DFT results

DFT (LDA) run on Cu3PbO4 in Cm finished: density of states within about 0.2 eV of the Fermi energy = 0.343 states/eV per atom
DFT-PBEsol run on PtSe in Fm-3m finished: density of states within about 0.2 eV of the Fermi energy = 0.509 states/eV per atom, Fermi velocity averaged over the Fermi surface = 11.12 10⁵ m/s, shear modulus (VRH average) = 32.84 GPa, E_VRH = 92.03 GPa, C11 = 298.5 GPa, C12 = 83.35 GPa
TPSS run on face-centered cubic molybdenum finished: density of states within about 0.2 eV of the Fermi energy = 1.242 states/eV per atom, Fermi velocity averaged over the Fermi surface = 5.459 10⁵ m/s
DFT-PBE run on B4NPSb2 in R3m finished: density of states within about 0.2 eV of the Fermi energy = 0.097 states/eV per atom
revTPSS run on HfTiSi2 in Pmc21, -3% uniaxial strain along [010], other dimensions held finished: density of states within about 0.2 eV of the Fermi energy = 0.243 states/eV per atom
DFT-PBE run on TaVSe5 in I4mm finished: density of states within about 0.2 eV of the Fermi energy = 0.642 states/eV per atom, spin polarisation near the Fermi level = 7.74 %
DFT-PBEsol run on rock salt vanadium(IV) carbide, -0.8% (001) biaxial strain finished: density of states within about 0.2 eV of the Fermi energy = 0.541 states/eV per atom, Fermi velocity averaged over the Fermi surface = 4.811 10⁵ m/s, strain energy = 3.274 meV atom⁻¹, average of the two in-plane principal stresses (tension taken as positive) = -6.529 GPa
DFT-PBEsol run on RuIr in R-3m finished: density of states within about 0.2 eV of the Fermi energy = 0.888 states/eV per atom, Fermi velocity averaged over the Fermi surface = 7.176 10⁵ m/s